DFT results

r2SCAN molecular dynamics gives the recoil ejection of HfBr3 from the surface of Br-substituted a-HfO2 that started with 6.7 OH per nm², with 6.7 Br per nm² replacing OH (HfBr3 (bridging ligands included) given a 10.58 eV kick normal to and out of the surface, 2 Hf-O and 1 Br-Hf bonds to the surface, Hf lying 2.07 Å below the top atom, 1.19 nm² lateral cell, 0 K, one MD run, desorbing fragment = kicked atoms with retained ligands, minus any fragments that broke loose) (remark: a learned potential made the glass) a surface-normal kinetic energy of the escaping fragment at 26.04 fs of 8.80 eV, a surface-normal kinetic energy of the escaping fragment at 50.04 fs of 7.08 eV, a surface-normal kinetic energy of the escaping fragment at 80.04 fs of 5.80 eV, a surface-normal kinetic energy of the escaping fragment at 113.04 fs of 4.26 eV, a surface-normal kinetic energy of the escaping fragment at 149.04 fs of 3.41 eV and a surface-normal kinetic energy of the escaping fragment at 191.04 fs of 2.84 eV.
PBEsol ΔSCF on r2SCAN+rVV10 geometries predicts that a surface Ta atom (bonded to H and 3 N, and to O of the adsorbate; level with the adsorbate-free surface's top heavy atom) beside reacted hexafluoroacetylacetone (enol) (split into C5HF6O2 (on Ta) and H (on Ta)) on bare θ-TaN(0001), ending in Ta (coverage 1.12 per nm²) (remark: its lab check passed, but had no case like this; the surface is metastable, as it has a lower form; its calibration, in a metal, may not carry over; other products may be lower) has a Ta 4f7/2 binding energy (referenced to the Fermi level, calibrated to one measured line) of 23.03 eV.
LAK ΔSCF on r2SCAN geometries predicts that an O atom (neighbours Ga at 1.88 Å (which has 4 O), Ga at 1.90 Å (4 O), Ga at 1.94 Å (4 O); 2.56 Å from the defect) at an O vacancy (charge 0; the missing O was bonded to 3 Ga; nearest metals Ga at 1.4 Å, Ga at 1.8 Å, Ga at 2.2 Å, Ga at 2.8 Å and Ga at 3.0 Å) in glassy Ga2O3 (remark: not checked against measurements; a learned potential made the glass) has an O 1s chemical shift in binding energy, referenced to the average of all O sites in the defect-free film of 0.75 eV.
DD-PBE0 on HSE06 geometries predicts that the Pt_Si–S_Si center in diamond cubic Si (charge +1, spin 1/2, about C1 symmetry, nucleus: Si with 4 Si at 2.35 to 2.37 Å, 5.92 Å from the atom with the most spin) has a ∫(ρ↑ − ρ↓) dV over the atom's Voronoi cell of 0.028 electrons.
harmonic transition-state theory on rev-vdW-DF2 gives the reaction PF2* → PF* + F* on Pt(111) (remark: this method missed its lab check on barriers) a log10 of the forward rate constant in s⁻¹ at 200 °C of 1.1, a log10 of the forward rate constant in s⁻¹ at 300 °C of 3.1, a log10 of the forward rate constant in s⁻¹ at 400 °C of 4.6 and a lg(k_rev/s⁻¹) at 300 °C, site-normalised, unit coverages of 11.0.
rev-vdW-DF2 gives the band of the Si-O stretch of O bonded to Hf and Si (mixed with the Hf-O stretch of O bonded to Hf and Si; one mode per cell) at the reacting site after the step O-HfCl3* + H → O-HfCl2* + HCl (earlier: HfCl4 binds at O-H and loses Cl as HCl) on α-cristobalite SiO2(101) with 4.9 single silanols per nm² (1.6 nm² cell) (remark: not checked against measurements; the product may have lower forms) an IR intensity per cell with the field normal to the surface of 230 km/mol.
DFT-HSE06 gives the La_Hf–Y_Zr center in Hf1 O4 Zr1 [Pc] (ordered alloy, ground-state structure in each charge state) (remark: not checked against measurements) a formation energy relative to the unstrained crystal at -1.5% hydrostatic volume strain, defect charge 0 of 426 meV, a formation energy relative to the unstrained crystal at +1.5% hydrostatic volume strain, defect charge 0 of -415 meV, a strain-induced shift in formation energy under -2% in-plane biaxial strain on (001), charge state q = 0 of 613 meV, a strain-induced shift in formation energy under +2% in-plane biaxial strain on (001), charge state q = 0 of -581 meV, a formation energy change ΔE_form of the defect in charge state 0 (uniaxial stress ∥ [100], -1% strain) of 98 meV and a formation energy change ΔE_form of the defect in charge state 0 (uniaxial stress ∥ [100], +1% strain) of -93 meV.
DFT-PBEsol predicts that interstitial O in TiSi2 [Cmcm] (remark: not checked against measurements) has a relative formation energy of O (most stable site = 0) under extreme Ti-rich conditions, at which a native defect forms at no energy cost of 0.90 eV, a relative formation energy of O (most stable site = 0) under extreme Si-rich conditions, at which a native defect forms at no energy cost of 1.01 eV and a relative formation energy of O (most stable site = 0) at chemical potentials midway between the two limits of 0.27 eV.
DFT-r2SCAN gives an In atom (bonded to 5 O; 3.96 Å from the defect) at interstitial H (charge -1; as a hydroxyl; nearest metals In at 2.3 Å, Ga at 2.5 Å, Ga at 2.6 Å, Ga at 2.7 Å and Zn at 3.0 Å) in amorphous InGaZnO_x (In/Ga/Zn molar ratio 2/3/1) (remark: such values missed their lab check, which had only other elements; a learned potential made the glass; metals trap two of the electrons, and in HSE06 such forms are almost never as stable as charge +1; includes a lasting rearrangement of the glass) a ¹¹⁵In quadrupolar coupling constant C_Q of -244 MHz and an asymmetry parameter of the nuclear quadrupole interaction of 0.76.
DFT-r2SCAN predicts that hexagonal ZnO (P63mc) with Ti substituting for 6.25% of the Zn atoms (2.6×10²¹ cm⁻³) (neutral-dopant supercell, cell held at the pristine r2SCAN lattice, mirror-only site symmetry, spin-orbit coupling omitted) (remark: not checked against measurements; another form is close in energy, and other methods may prefer it) has a mean energy of the minority-spin Ti d level in the conduction band above the valence band edge of 4.08 eV, a bottom of the Ti d level in the conduction band in the minority-spin channel, referenced to the valence band maximum of 3.83 eV, an upper band edge of the Ti d level (minority spin) in the CB above the VB edge of 4.18 eV, an electron filling of the minority-spin titanium d level within the conduction band of 0.0 % and a Ti weight of the minority-spin Ti d level in the CB of 76 %.
DFT-HSE06 gives a regular Al-O bond near the interface of SiO2 on the polar faces of Al0.25Ga0.75N (0.1 Å into the amorphous SiO2 from interface 1, the metal face, (0001), of Al0.25Ga0.75N against SiO2, total charge 0, reaction: Al-O + H2 → Al-H + H-O) (remark: one path at one site in one model; the reactants have a lower arrangement; not checked against measurements) an EIS relative to neutral site + H2(g) of 0.20 eV.
rev-vdW-DF2 predicts that the reaction HN(CH3)2* → N(CH3)2* + H* on Si/Ti-terminated Ti5Si3(0001) (remark: not checked against measurements; the program warned about an electronic state) has an energy of reaction with all species adsorbed separately of -1.64 eV.
r2SCAN+rVV10 predicts that the band of the skeletal bend at CH bonded to two C (mixed with the skeletal bend at CH bonded to two C and Cu; skeletal bend at C bonded to two C and N; the highest in wavenumber of 5 such; one mode per cell) at the reacting site after the step aniline → NHPh* + H* (aniline dissociates at a bond to H) on bare Cu(111) (0.9 nm² cell) (remark: not checked against measurements; the product may have lower forms) has an IR intensity per cell with the field normal to the surface of 0.1 km/mol.
DFT-r2SCAN gives a Zn atom (bonded to 4 O; 3.32 Å from the defect) at an O vacancy with one H 3.9 Å away (charge -1; as H on metal; the missing O was bonded to 4 Zn; the metals nearest to the vacant site are Zn at 1.6 Å, Zn at 1.8 Å, Zn at 1.9 Å, Zn at 2.1 Å and Zn at 2.9 Å) in amorphous Ga-Zn-O with Ga:Zn = 1:2 (remark: such values missed their lab check; a learned potential made the glass; it may ionize in a larger cell; metals trap two of the electrons, and in HSE06 such forms are almost never as stable as charge +1; the sign means little, as η is near 1) a ⁶⁷Zn quadrupolar coupling constant C_Q of 30.9 MHz and an asymmetry parameter of the nuclear quadrupole interaction of 0.90.
rev-vdW-DF2//r2SCAN+rVV10 gives the reaction AsH2* + H* → AsH* + H2(g) (elimination from an adsorbed fragment; the group's H leaves with the other site's H) at two bonded surface atoms (Ge-AsH2 and Ge-H) on otherwise H-covered Si(110) (1.25 nm² cell) (remark: not checked against measurements; its electronic state is in doubt; the path's product lies well above the lowest) a reverse barrier from the adsorbed products of -0.07 eV.
r2SCAN ΔSCF predicts that an O atom (bonded to 3 Al at 1.73 to 1.90 Å; bonded to the added Al; 2.8 Å into the amorphous Al2O3 from the electrode's outer plane) at Al on Mo's site (1.0 Å outside the electrode's outer plane) in a stack of amorphous Al2O3 between Mo(110) electrodes with 6.2 more O per nm² (remark: atoms' shifts narrowly missed their lab check; one small model of the interface; the stack has a lower, rebuilt form; the shift's zero is unsure by a few tenths of an eV) has a ΔEB(O 1s) relative to the mean EB 3 to 5.5 Å from the metal in amorphous Al2O3 without the defect of -0.37 eV.
LAK on r2SCAN geometries gives an In atom (bonded to 5 O; 3.64 Å from the defect) at interstitial H (charge +1; as a hydroxyl; nearest metals Zn at 2.3 Å, Zn at 2.4 Å, Zn at 2.5 Å, Ga at 2.6 Å and In at 2.9 Å) in amorphous InGaZnO4 (cooled at 3 K/ps) (remark: such values missed their lab check, which had only other elements; a learned potential made the glass; includes a lasting rearrangement of the glass) a ¹¹⁵In quadrupolar coupling constant C_Q of -251 MHz.
DFT-r2SCAN predicts that a Ga atom (bonded to 4 O at 1.83 to 1.84 Å) in amorphous Ga-Zn-O with Ga:Zn = 2:1 (quenched sample no. 8, free of defects) (remark: such values missed their lab check; a learned potential made the glass) has a ⁷¹Ga quadrupole coupling constant (C_Q) of -5.3 MHz and an asymmetry parameter of the nuclear quadrupole interaction of 0.85.
r2SCAN on HSE06 geometries gives the Mg_Al–Y_Al center in α-Al2O3 (charge +1, spin 1, about C1 symmetry, nucleus: O with 3 Al at 1.89 to 1.95 Å, 1 O at 2.16 Å and 1 Mg at 2.41 Å, 2.76 Å from the atom with the most spin) an oxygen-17 quadrupole coupling constant (QCC) of -8.16 MHz and a ∫(ρ↑ − ρ↓) dV over the atom's Voronoi cell of 0.551 electrons.
RPBE//rev-vdW-DF2 gives C* on Ir(211) with 9.1 pre-adsorbed CO* per nm² (periodic surface cell of 1.09 square nanometres) (remark: the same calculation in rev-vdW-DF2 missed its lab check on clean surfaces) a formation energy with CH4(g) and H2(g) as reference states of 2.13 eV and an adsorption energy difference from the bare surface (positive if weaker) of 0.55 eV.
r2SCAN+rVV10 predicts that the reaction N-H* + BCl3 → N-BCl2* + HCl (first ligand exchange) on TiN(111), with a full layer of NH in the places of the next N (0.93 nm² cell) has a zero-point energy correction to the activation energy from the adsorbed state of -0.16 eV, a ZPE correction to the transition state energy, referenced to the separated reactants of -0.02 eV and a zero-point energy correction to the reaction energy from the separated reactants to the separated products of -0.09 eV.
DFT-HSE06 gives O vacancy with added F near the amorphous HfO2/amorphous Al2O3 interface (distance from interface 1 into the amorphous Al2O3: 1.9 Å) (remark: one site in one model; not checked against measurements) an energy released on binding a free F atom, with the defect in charge state +1 both before and after of 7.14 eV and a F binding energy with EF at the conduction band edge of a-HfO2 (free-atom reference, positive = bound) of 5.04 eV.
r2SCAN+rVV10//rev-vdW-DF2 gives the dissociation of adsorbed RhCl3 into adsorbed RhCl2 and Cl on Si-precovered Rh(111) (9.9 Si atoms per nm²) (periodic surface cell of 1.01 square nanometres) (remark: the same calculation in rev-vdW-DF2 missed its lab check on clean surfaces' barriers; the slab's lower magnetic state isn't used) a transition-state energy relative to the gas-phase reactant of -6.93 eV.
LAK on r2SCAN geometries gives an H atom (neighbours Zn at 1.78 Å (which has 3 O), In at 2.06 Å (6 O); nearest O at 2.56 and 2.60 Å) at an O vacancy with one H 2.7 Å away (charge -1; as H on metal; the missing O was bonded to 3 In and 1 Zn; the metals nearest to the vacant site are In at 1.5 Å, In at 2.1 Å, Zn at 2.2 Å, In at 2.4 Å and In at 3.7 Å) in amorphous In-Zn-O with In:Zn = 2:1 (remark: such values missed their lab check, which had only other elements; a learned potential made the glass; it may ionize in a larger cell; metals trap two of the electrons, and in HSE06 such forms are almost never as stable as charge +1) a NQCC C_Q for ²H of 0.027 MHz and an asymmetry parameter of the nuclear quadrupole interaction of 0.56.